DFT results

Rh2Sn3 [P63/mmc] | r2SCAN | formation energy: -0.4 eV/atom
hafnium nitride (Hf₂N) [P4₂/mnm] | r2SCAN | quadrupole coupling size (N): 0.162 MHz | highest NQR line (N): 0.127 MHz